DFT results

Crystal	Space group	System	Method	Remark	Result
AlAsPTl	P3m1, trigonal	-	DFT (PBE)	-	lowest zone-center optical phonon frequency (negative if imaginary) 51.73 cm^-1
ZrS2 (zirconium disulfide)	-	two-dimensional (2D) nanosheet, uniaxial Δa/a0 = -0.75%, with a the shortest lattice vector	DFT-LDA	-	lowest zone-center optical phonon frequency (negative if imaginary) 161.2 cm^-1
FMgNZn	P3m1, trigonal	-	DFT (PBE)	-	lowest zone-center optical phonon frequency (negative if imaginary) 112.4 cm^-1
Cd2Mg2SeTe3	Amm2, orthorhombic	-	DFT (PBE)	-	lowest zone-center optical phonon frequency (negative if imaginary) 30.29 cm^-1
MoO4W	P-6m2, hexagonal	uniaxial strain ∥ [1-100]: +0.5%	DFT-LDA	-	lowest zone-center optical phonon frequency (negative if imaginary) 28.66 cm^-1
AlW	P-6m2, hexagonal	using the TiAl cell parameters	DFT (PBE)	-	lowest zone-center optical phonon frequency (negative if imaginary) 152.3 cm^-1
InGaAlAs3	P3m1	-	PET-MAD-S 1.6 (machine-learned potential)	-	lowest zone-center optical phonon frequency (negative if imaginary) 33.00 cm^-1
Al8P3As5	Amm2	-	PET-OMat-S (machine-learned potential)	-	lowest zone-center optical phonon frequency (negative if imaginary) 75.98 cm^-1
C3NTi4	Pm-3m, cubic	uniaxial strain ∥ [001]: +3%	r2SCAN meta-GGA	-	lowest zone-center optical phonon frequency (negative if imaginary) 252.1 cm^-1
trigonal tellurium	-	uniaxial strain ∥ [1-100]: +1.6%	SevenNet-l3i5 (machine-learned potential)	-	lowest zone-center optical phonon frequency (negative if imaginary) 54.85 cm^-1
O2Se2VY	P-4m2, tetragonal	-	MACE-MPA-0 (machine-learned potential)	doubtful: it relaxed to a cell whose proportions differ from the given one's by over 8%	lowest zone-center optical phonon frequency (negative if imaginary) -29.13 cm^-1
CdLi2Pb	Fm-3m, cubic	using the Li2MgPb cell parameters	r2SCAN meta-GGA	-	lowest zone-center optical phonon frequency (negative if imaginary) 69.55 cm^-1
Cu3IrNb4	P4/mmm, tetragonal	-	RPBE	-	lowest zone-center optical phonon frequency (negative if imaginary) 99.21 cm^-1
AlCMo	P31m, trigonal	-	PET-MAD-S 1.6 (machine-learned potential)	-	lowest zone-center optical phonon frequency (negative if imaginary) 192.9 cm^-1
SnGeO2	P4/nmm	+3% biaxial strain in the (001) plane	r2SCAN+rVV10	-	lowest zone-center optical phonon frequency (negative if imaginary) -129.1 cm^-1
Ba2HfO6Pb	P4/mmm, tetragonal	-	DFT (PBE)	-	lowest zone-center optical phonon frequency (negative if imaginary) 18.69 cm^-1
Cl8Li6Zn	Fm-3m, cubic	-	DFT-LDA	-	lowest zone-center optical phonon frequency (negative if imaginary) 102.4 cm^-1
C2SiSn	P-4m2, tetragonal	+0.8% equibiaxial strain in (001)	DFT (PBE)	-	lowest zone-center optical phonon frequency (negative if imaginary) 231.4 cm^-1; average electronic part of the relative permittivity 8.639; polarization-averaged long-wavelength refractive index 2.939
BrClK2	P4/mmm, tetragonal	at 4.5 GPa	DFT (PBE)	-	lowest zone-center optical phonon frequency (negative if imaginary) 37.10 cm^-1; average electronic part of the relative permittivity 2.619; polarization-averaged long-wavelength refractive index 1.619; birefringence (ne − no) -0.003
CaGa2P2	P6_3/mmc, hexagonal	at 3 GPa	DFT (PBE)	-	lowest zone-center optical phonon frequency (negative if imaginary) 54.23 cm^-1
TaIrO4	P21/c	-	PET-OMat-S (machine-learned potential)	-	lowest zone-center optical phonon frequency (negative if imaginary) -121.6 cm^-1
HfSe2 (hafnium diselenide)	P2_1/c, monoclinic	-	PET-MAD-S 1.6 (machine-learned potential)	-	lowest zone-center optical phonon frequency (negative if imaginary) 37.60 cm^-1
Ga3InP6Sb2	P-4m2, tetragonal	-	PET-OMAD-S (machine-learned potential)	-	lowest zone-center optical phonon frequency (negative if imaginary) -25.32 cm^-1
rock-salt InN	Fm-3m	+0.8% uniaxial strain along [001]	MACE-MPA-0 (machine-learned potential)	-	lowest zone-center optical phonon frequency (negative if imaginary) 174.0 cm^-1